DFT results

r2SCAN gives SrZnAl2S5 (P21212, orthorhombic) a ρ_calc of 2.96 g/cm³, an energy relative to competing phases of 64 meV per atom and a cohesive energy of 4.28 eV atom⁻¹. r2SCAN+rVV10 predicts that Zr2CO2 (R-3m, rhombohedral) has a ρ_calc of 5.18 g/cm³, an energy relative to competing phases of 246 meV per atom and a cohesive energy of 7.52 eV atom⁻¹. r2SCAN gives La2ScN3 (P21/m, monoclinic) a ρ_calc of 6.19 g/cm³ and a cohesive energy of 6.04 eV atom⁻¹. r2SCAN gives Ca2FeGeO6 (P21/c, monoclinic) a ρ_calc of 4.78 g/cm³, an energy relative to competing phases of 68 meV per atom and a cohesive energy of 5.32 eV atom⁻¹. r2SCAN gives MnPd8 (C2/m, monoclinic) a ρ_calc of 11.21 g/cm³, an energy relative to competing phases of -3 meV per atom, a cohesive energy of 4.18 eV atom⁻¹ and an electronic DOS g(EF) of 0.87 per eV per atom. r2SCAN predicts that CoGaGe2 (I4/mmm, tetragonal) has a ρ_calc of 7.25 g/cm³, an energy relative to competing phases of 106 meV per atom, a cohesive energy of 3.83 eV atom⁻¹ and an electronic DOS g(EF) of 0.44 per eV per atom. r2SCAN+rVV10 gives HfZnP (Pm, monoclinic) a ρ_calc of 9.09 g/cm³, an energy relative to competing phases of 56 meV per atom, a cohesive energy of 4.89 eV atom⁻¹ and an electronic DOS g(EF) of 0.26 per eV per atom. r2SCAN+rVV10 predicts that ZrSe4 (P21/m, monoclinic) has a ρ_calc of 5.14 g/cm³, an energy relative to competing phases of 82 meV per atom, a cohesive energy of 4.27 eV atom⁻¹ and an electronic DOS g(EF) of 0.12 per eV per atom. r2SCAN predicts that Ba5YbIn4F24 (P4/m) has a ρ_calc of 5.95 g/cm³, an energy relative to competing phases of 13 meV per atom and a cohesive energy of 4.85 eV atom⁻¹. r2SCAN predicts that La2Cr2B3 (R-3m, rhombohedral) has a ρ_calc of 5.84 g/cm³, an energy relative to competing phases of 142 meV per atom, a cohesive energy of 4.98 eV atom⁻¹ and an electronic DOS g(EF) of 0.36 per eV per atom. r2SCAN gives Zr2Zn2Sn (Fdd2, orthorhombic) a ρ_calc of 7.52 g/cm³, an energy relative to competing phases of 103 meV per atom, a cohesive energy of 3.90 eV atom⁻¹ and an electronic DOS g(EF) of 0.73 per eV per atom. r2SCAN+rVV10 predicts that GaSnSbSe5 (Pnma) has a ρ_calc of 5.24 g/cm³, an energy relative to competing phases of 89 meV per atom and a cohesive energy of 3.23 eV atom⁻¹. r2SCAN+rVV10 gives Ga5BiP4 (P3m1, trigonal) a ρ_calc of 5.32 g/cm³, an energy relative to competing phases of 43 meV per atom, a cohesive energy of 3.56 eV atom⁻¹ and an electronic DOS g(EF) of 0.10 per eV per atom. Experiment gives Bi (R-3m) a density of 9747 kg/m³ (293 K) and a cohesive energy of 207 kJ/mol (atomisation energy). r2SCAN+rVV10 gives bismuth-II a ρ_calc of 10.45 g/cm³, an energy relative to competing phases of 67 meV per atom, a cohesive energy of 2.46 eV atom⁻¹ and an electronic DOS g(EF) of 0.51 per eV per atom. r2SCAN gives CaCdVO3Te (P1) a ρ_calc of 4.92 g/cm³, an energy relative to competing phases of 170 meV per atom and a cohesive energy of 4.81 eV atom⁻¹. r2SCAN gives AlBrF4 (P21/c, monoclinic) a ρ_calc of 3.48 g/cm³, an energy relative to competing phases of 100 meV per atom and a cohesive energy of 4.09 eV atom⁻¹.